Calculated properties

Q: What does PET-OMat-S (machine-learned potential) give for Fe5Ni (P4/mmm) (+1.5% uniaxial strain along [001]) (remark: not the ground state; without LO-TO splitting)?
A: The highest Γ-point phonon frequency is 299 cm⁻¹.

Task: estimate the MACE-MPA-0 (machine-learned potential) result for CaY₂TiO₆ (R3) (remark: without LO-TO splitting).
Answer: highest Γ-point phonon frequency 609 cm⁻¹

Q: What does rVV10 give for alpha-Bi2SeO5 (Aem2) (remark: without LO-TO splitting)?
A: The highest Γ-point phonon frequency is 744 cm⁻¹.

Task: estimate the PBEsol result for Cr3Si-type Mo₃Sn (+1.6% biaxial strain in the (110) plane) (remark: without LO-TO splitting).
Answer: highest Γ-point phonon frequency 239 cm⁻¹

Task: estimate the rVV10 result for Pb₂SnCl₆ (R3̄m) (remark: without LO-TO splitting).
Answer: highest Γ-point phonon frequency 193 cm⁻¹

Task: estimate the MACE-MPA-0 (machine-learned potential) result for TaVTi₄Ga₂ (I4/mmm) (on the lattice of TaVMn4Ga2) (remark: without LO-TO splitting).
Answer: highest Γ-point phonon frequency 368 cm⁻¹

Q: What does PET-MAD-S 1.6 (machine-learned potential) give for Nb₂Pd (Fmmm) (+1% biaxial strain in the (100) plane) (remark: without LO-TO splitting)?
A: The highest Γ-point phonon frequency is 213 cm⁻¹.

Task: estimate the HSE06 result for Tl₂MgSiS₄ (I4̄2m) (on the lattice of K2MgSiS4) (remark: without LO-TO splitting).
Answer: highest Γ-point phonon frequency 521 cm⁻¹

Task: estimate the r2SCAN result for GeTe₂ (Pbcn) (+6.75% shear strain between [100] and [001]) (remark: without LO-TO splitting).
Answer: highest Γ-point phonon frequency 163 cm⁻¹

Task: estimate the HSE06 result for MgCd₂ZnO₄ (R3m) (+3.6% shear strain between [0001] and [11-20]) (remark: without LO-TO splitting).
Answer: highest Γ-point phonon frequency 615 cm⁻¹

Q: What does r2SCAN give for wurtzite MgTe (P63mc) (-3% uniaxial strain along [11-20], other dimensions held) (remark: without LO-TO splitting)?
A: The highest Γ-point phonon frequency is 277 cm⁻¹.

Task: estimate the HSE06 result for gamma-TiAl (P4/mmm) (-1% uniaxial strain along [001]) (remark: without LO-TO splitting).
Answer: highest Γ-point phonon frequency 305 cm⁻¹